DFT results

Q: What does GW (G₀W₀@PBEsol) give for MgZnHf2O6 (space group R3)?
A: The calculated minimum direct band gap is 6.473 eV.

Task: estimate the PET-OMAD-S (machine-learned potential) result for Cd3SeTe2 (space group P3m1).
Answer: ΔEf -0.43 eV per atom

Task: estimate the GFN1-xTB (tight binding) result for GeSi3C3Sn (space group P3m1, No. 156) (+0.5% uniaxial deformation along [1-100]).
Answer: mean atomic volume 14.4 Å³ per atom

Task: estimate the r2SCAN result for Pt2HgTe3 (space group P-3m1, No. 164).
Answer: density of electronic states g(E) within roughly 0.4 eV on either side of the Fermi level 0.226 states/eV per atom

Task: estimate the PBE+U result for Rb2NaV3F12 (space group R-3m, No. 166).
Answer: net spin moment 0.33 μB/atom

Task: estimate the PBE result for Fe6PtPd5 (space group P4/mmm, No. 123) (uniaxial [100] strain of -2.4%, laterally clamped) (remark: doubtful).
Answer: energy difference ΔE with respect to the unstrained lattice 8.804 meV/atom

Q: What does WC give for TiNbAlC (space group P-6m2, No. 187)?
A: The density of electronic states g(E) within roughly 0.2 eV on either side of the Fermi level is 0.340 states/eV per atom.

Task: estimate the PBEsol result for IrMoO5 (space group Amm2, No. 38) ((001) plane strained biaxially by +2.4%).
Answer: density of electronic states g(E) within roughly 0.2 eV on either side of the Fermi level 0.311 states/eV per atom, energy difference ΔE with respect to the unstrained lattice 23.97 meV/atom and average in-plane stress (tensile positive) 12.08 GPa

Task: estimate the PET-OMat-S (machine-learned potential) result for HfZrNbN3 (space group P-3m1, No. 164) (+3% (0001) biaxial strain, out-of-plane dimension fixed).
Answer: energy difference ΔE with respect to the unstrained lattice 35.35 meV/atom and average in-plane stress (tensile positive) 15.29 GPa

Q: What does PBEsol give for In2GaAlO6 (space group R3, No. 146) ((0001) plane strained biaxially by +2.4%)?
A: The lattice parameter a is 5.362 Å, the cell parameter along the c axis is 13.48 Å, the crystal density is 6.268 g cm⁻³, the mean distance to the closest neighbouring atom is 2.000 Å, the shortest center-to-vertex distance in the In coordination polyhedron is 2.107 Å and the maximum first-shell bond length around indium is 2.318 Å.

Q: What does PBE give for Cs2Pt3S2Se2 (space group Fmm2, No. 42) ((001) plane strained biaxially by -2%)?
A: The mean atomic volume is 30.0 Å³ per atom.

Q: What does PBE give for Co2NiSi6 (space group P-3m1, No. 164)?
A: The mean atomic volume is 12.9 Å³ per atom.

Q: What does GFN1-xTB (tight binding) give for Ge2SiC (space group P-6m2, No. 187) (at 1.5 GPa)?
A: The calculated bandgap energy is 0.00 eV.

Q: What does LAK give for Cd2TiSnO6 (space group R3, No. 146) (remark: doubtful)?
A: The harmonic mean of the directional hole effective masses is 1.390 m_0.

Measurements on unstrained CuBiS2 (Pnma) find a band gap of 1.65 eV.
Task: estimate the HSE06 result for CuBiS2 (space group Pnma) (+3% uniaxial strain along [100]).
Answer: calculated bandgap energy 1.16 eV

Task: estimate the EAM (force field) result for Fe2PtNi (space group Pmmm, No. 47) ((010) plane strained biaxially by +3%).
Answer: energy difference ΔE with respect to the unstrained lattice 0.778 meV/atom and average in-plane stress (tensile positive) -0.913 GPa